## hexagonal C2 Sc1 V1 (P6₃/mmc, no. 194)
r2SCAN results
net moment: 0.00 μB per atom